First-principles data

HSE06 predicts that the (1 0 0) face of tetragonal In2CuAgS4 in I-4 (film 8.4 angstroms in thickness) has an E_vac − E_CBM of 4.0 eV.
HSE06@PBE predicts that a (001) film of SiO2 (about 9 Å thick, with Se for the outermost O) has an E_vac − E_CBM of 3.7 eV.
PBE gives a sheet of SnSSe (remark: doubtful) an E_vac − E_CBM of 5.1 eV.
r2SCAN gives the (10-10) surface of PbSi5C6 in P31m (14.4 Å film) an E_vac − E_CBM of 4.3 eV.
PBEsol predicts that the (11-20) surface of LiAlS2 in R3m (11.3 Å film) has an E_vac − E_CBM of 3.8 eV.
HSE06@PBE predicts that the (0 0 1) face of cristobalite-type germanium dioxide in P41212 (film 9.0 angstroms in thickness) has an E_vac − E_CBM of 5.3 eV.
PBE gives the (11-20) face of trigonal GaInAsP in P3m1 (film 4.1 angstroms in thickness) an E_vac − E_CBM of 3.6 eV.
HSE06@PBE gives the (11-20) face of trigonal AlBNP in P3m1 (film 11.1 angstroms in thickness) an E_vac − E_CBM of 3.1 eV.